Simulation summary

| formula | space group | method | result |
|---|---|---|---|
| NpCl4 | I4_1/amd, No. 141 | r2SCAN+rVV10 | site moments (Np) 2.87 μB; site moments (Cl) -0.03 μB |
| MnSr2TlO5 | P4/mmm, No. 123 | r2SCAN+U | sizes of spin moments (with spin-orbit coupling, Mn) 3.13 μB |
| CsVO5Se | P2_1, No. 4 | r2SCAN with spin–orbit coupling | valence spin splitting 0.00 meV; conduction spin splitting 0.00 meV |
| Zn3Cu13 | P-6m2, No. 187 | DFT (r2SCAN) | mean Bader charge (Cu) -0.05 e; mean Bader charge (Zn) 0.23 e |
| Ir3RhCa2As4 | P-4m2, No. 115 | DFT (r2SCAN) | reflectance (450 nm) 41 %; reflectance (550 nm) 48 %; reflectance (633 nm) 55 %; reflectance (650 nm) 56 % |
| ZnCdO2 | R3m, No. 160 | DFT (r2SCAN) | electron mass (in the ab plane) 0.12 m_e; electron mass (along c) 0.11 m_e |
| Zn3Co2Y2 | C2/m, No. 12 | DFT (r2SCAN) | formation energy -0.21 eV/atom |
| AlInMgTe4 | I-4, No. 82 | r2SCAN+rVV10 | gap slope with pressure -75.7 meV/GPa; computed gap slope with log volume 2.27 eV; hydrostatic bulk modulus 29.9 GPa |
| C32H16CuF12N8Sb2 | P-1, No. 2 | r2SCAN+rVV10 | magnetisation 0.013 T; spin polarisation at Fermi level 34 % |
| AlZnZrMg | Pmmm, No. 47 | DFT (r2SCAN) | mean Bader basin volume (Mg) 6.2 Å³; mean Bader basin volume (Zr) 18.6 Å³; mean Bader basin volume (Zn) 23.4 Å³; mean Bader basin volume (Al) 23.9 Å³ |
| InMo4Ti5 | P4/mmm, No. 123 | DFT (r2SCAN) | volume 16.4 Å³/atom |
| SnHgK2O4 | C2, No. 5 | DFT (r2SCAN) | r2SCAN gap without the coupling 1.80 eV |
| CeCsF5 | P2_1/c, No. 14 | DFT (r2SCAN) | nearest neighbours (Ce–F) 2.14 Å; nearest neighbours (Cs–F) 2.92 Å |
| Ag2Cu4La3 | C2/m, No. 12 | DFT (r2SCAN) | electrons per atom (filled shells, La 5d) 2.3; band centre from the Fermi level (filled shells, La 5d) -2.14 eV; electrons per atom (filled shells, La 4f) 0.2; band centre from the Fermi level (filled shells, La 4f) -1.82 eV; electrons per atom (filled shells, Cu 3d) 9.7; band centre from the Fermi level (filled shells, Cu 3d) -3.02 eV |
| Hf3NpBa4O12 | Im-3m, No. 229 | r2SCAN+U | volume 15.3 Å³/atom |
| Au2MgSr2 | P4/mbm, No. 127 | DFT (r2SCAN) | absorption of a small sphere in water (400 to 700 nm) 43 μm²/μm³; absorption of a small sphere in water (700 to 1350 nm) 6.3 μm²/μm³ |